Calculated properties

Calculations on the (110) surface of PuBi (Fm-3m) (13.4 Å film) with GGA-PBEsol (remark: not the ground state) yield a surface energy γ of 1.00 J/m^2.

Calculations on the (100) Rb₂CrCl₄ surface (I4/mmm) (5.0 Å film) with r2SCAN+rVV10 (remark: doubtful: it includes the strain energy of another functional's geometry) yield a surface energy γ of 0.26 J/m^2.

With PET-OMat-S (machine-learned potential), we obtain for the (001) MnNi₃Ga surface (C2/c) (8.2 Å film) a surface energy γ of 1.68 J/m^2.

Calculations on the (010) Ti₅TaN₆ surface (C2/m) (9.0 Å film) with r²SCAN yield a surface energy γ of 2.70 J/m^2.